(20$\bar{2}$1)-oriented Sn$_4$Au$_3$Na surface [P6$_3$mc] by r2SCAN (remark: perhaps lowered by a distortion) -> surface energy 0.54 J/m²
(100)-oriented VNa$_7$O$_6$ surface [Pna2$_1$] by r2SCAN -> surface energy 0.41 J/m²
(111)-oriented Ni$_2$FeGe$_3$ surface [Pnma] by r2SCAN -> surface energy 1.46 J/m²
(100)-oriented SnHgAs$_2$ surface [I$\bar{4}$2d] by r2SCAN (remark: perhaps lowered by a distortion) -> surface energy 0.44 J/m²
(1$\bar{1}$2)-oriented HfY$_3$La$_3$SrO$_{12}$ surface [P1] by r2SCAN -> surface energy 1.24 J/m²
(001)-oriented TiHfLa$_3$LiO$_9$ surface [P$\bar{1}$] by r2SCAN -> surface energy 1.23 J/m²
(111)-oriented MnMo$_3$ surface [P4/mmm] by r2SCAN -> surface energy 2.77 J/m²
(10$\bar{1}$1)-oriented NiZrAsH surface [P$\bar{6}$m2], non-spin-polarized by r2SCAN -> surface energy 1.02 J/m²
(001)-oriented Zr$_2$P$_4$O$_{11}$F$_6$ surface [P2$_1$/m] by r²SCAN+rVV10 -> surface energy 0.09 J/m²
(101)-oriented BeB$_2$O$_4$ surface [Pna2$_1$] by r2SCAN -> surface energy 1.36 J/m²
(110)-oriented AlLiH$_4$ surface [Pnc2] by r2SCAN -> surface energy 0.50 J/m²
MnRuSi [P-62m], (30-32) surface by r2SCAN -> surface energy 2.10 J/m²